Simulation summary

Task: estimate the transition-state theory on rev-vdW-DF2//r²SCAN+rVV10 result for the etch step (*Si)(*SiH)2SiH + HF(g) → (*Si)(*SiH)SiHF + *SiH2 (HF breaking the Si-Si chain bond) on hydrogen-terminated silicon (110) with one Si-H bond per top-layer atom (1.25 nm² surface cell) (remark: r2SCAN+rVV10 missed its lab check on barriers).
Answer: log10 of the rate of crossing the barrier in s⁻¹ (from the gas at 1 Torr, per free site, 25 °C) -23.1, log10 of the rate of crossing the barrier in s⁻¹ (from the gas at 1 Torr, per free site, 250 °C) -11.7, log10 of the rate of crossing the barrier in s⁻¹ (from the gas at 1 Torr, per free site, 600 °C) -5.5 and log10 of the rate constant of crossing the barrier in s⁻¹ (from the adsorbed state, 25 °C) -16.3

Task: estimate the transition-state theory on ωB97M-V//r²SCAN+rVV10 result for the etch step (*O)SiF3 + HCl(g) → *OH + SiClF3(g) (HCl breaking the last Si-O back bond; once the site has reacted with 2 HF) on OH-terminated a-SiO₂, 4.1 OH/nm² (site with one Si atom initially bonded to three F (1.57, 1.57, 1.57 Å) and one O (1.59 Å), 1.45 nm² surface cell) (remark: r2SCAN+rVV10 missed its lab check on barriers; one patch of a glass that a learned potential made; one site of one small amorphous model; the surface is metastable, as it has a lower form).
Answer: log10 of the rate of crossing the barrier in s⁻¹ (from the gas at 1 Torr, per free site, 25 °C) -15.5, log10 of the rate of crossing the barrier in s⁻¹ (from the gas at 1 Torr, per free site, 250 °C) -8.0, log10 of the rate of crossing the barrier in s⁻¹ (from the gas at 1 Torr, per free site, 600 °C) -4.0, log10 of the rate constant of crossing the barrier in s⁻¹ (from the adsorbed state, 25 °C) -13.0, log10 of the rate constant of crossing the barrier in s⁻¹ (from the adsorbed state, 250 °C) -2.2 and log10 of the rate constant of crossing the barrier in s⁻¹ (from the adsorbed state, 600 °C) 3.5